Simulation summary

GaAlO$_3$ (R3m, rhombohedral), +0.5% biaxial strain parallel to (0001) by PBE+D3(BJ) -> lattice constant a 3.034 Å, lattice constant c 19.50 Å, density 4.636 g/cm³, mean distance to the nearest neighbour 1.864 Å, shortest distance from Ga to its first shell of neighbours 1.838 Å, longest distance from Ga to its first shell of neighbours 1.846 Å
ScGaN2 (P3m1), at 5 GPa by PBEsol -> lattice constant a 3.333 Å, lattice constant c 5.155 Å, density 4.776 g/cm³, mean distance to the nearest neighbour 1.966 Å, shortest distance from Ga to its first shell of neighbours 1.928 Å, longest distance from Ga to its first shell of neighbours 1.992 Å
B$_2$NP (P-4m2, tetragonal), +0.5% [001] uniaxial strain by r2SCAN -> lattice constant a 2.899 Å, lattice constant c 4.157 Å, density 3.166 g/cm³, mean distance to the nearest neighbour 1.739 Å, shortest distance from N to its first shell of neighbours 1.689 Å, longest distance from N to its first shell of neighbours 1.689 Å
rock-salt ZnO (Fm-3m) by PBEsol -> lattice constant a 4.274 Å, density 6.923 g/cm³, mean distance to the nearest neighbour 2.137 Å [observed: a = 4.28 Å (NaCl type), density 6.91 g/cm³ (rock salt)]